Formula, Case, Method, Remark, Piezoelectric coefficient e33 [C m⁻²], Piezoelectric coefficient e31 [C m⁻²], Piezoelectric coefficient e32 [C m⁻²], Piezoelectric coefficient e15 [C m⁻²], Piezoelectric coefficient e24 [C m⁻²]
polar orthorhombic Hf0.5Zr0.5O2 (space group Pca2_1) with 6.25% of the cations replaced by Ca and 12.5% by Ta, "no applied stress, random alloy modelled by one Hf13Zr13Ta4Ca2O64 SQS, single-domain, axis convention: 1 the longest axis, 3 parallel to P on the fluorite-referenced branch", PBEsol, not checked against measurements, -1.56, -1.72, -1.59, -0.18, 0.80
polar orthorhombic (Pca21) HfO2 with N on 3.12% of the anion sites and H on 3.12% of the anion sites, "stress-free, Hf32O60N2H2 cell, single domain, axis 1 the long one and 3 along the polarization as counted from fluorite", HSE06, not checked against measurements, -0.99, -1.66, -1.29, -0.30, 0.47